With DFT (r2SCAN), we obtain for tetragonal AlGa$_3$Mg$_4$Sr$_2$ (space group P$\bar{4}$m2) an atomic volume of 24.5 Å³ per atom. Calculations on orthorhombic BaCu$_2$O$_4$Sr (space group Amm2) with r²SCAN+U yield an atomic volume of 15.4 Å³ per atom. With r²SCAN+rVV10, we obtain for rhombohedral BiCsSe$_2$ (space group R3m) an atomic volume of 33.5 Å³ per atom. With DFT (r2SCAN), we obtain for orthorhombic C$_2$CoTi$_4$ (space group Cmcm) an atomic volume of 12.3 Å³ per atom. Calculations on filled skutterudite As$_{12}$Os$_4$Pr with DFT (r2SCAN) yield an atomic volume of 18.5 Å³ per atom. With DFT (r2SCAN), we obtain for tetragonal ordered Sr$_{0.5}$Ca$_{0.5}$Au (space group P4/mmm) an atomic volume of 25.5 Å³ per atom. With r²SCAN+rVV10, we obtain for monoclinic HISeTl$_2$ (space group P2$_1$/m) an atomic volume of 29.1 Å³ per atom. With r²SCAN+rVV10, we obtain for NaAg2HfF8 (space group P2/m) an atomic volume of 15.0 Å³ per atom. With r²SCAN+rVV10, we obtain for orthorhombic La$_2$Se$_5$Sn (space group Pbam) an atomic volume of 25.5 Å³ per atom. With r²SCAN+rVV10, we obtain for trigonal BaCa$_2$Cs$_3$I$_9$ (space group P$\bar{3}$m1) an atomic volume of 49.9 Å³ per atom. With r²SCAN+rVV10, we obtain for triclinic PScSe$_4$ (space group P$\bar{1}$) an atomic volume of 25.2 Å³ per atom. With DFT (r2SCAN), we obtain for cubic AuInLaPt (space group F$\bar{4}$3m) an atomic volume of 22.4 Å³ per atom.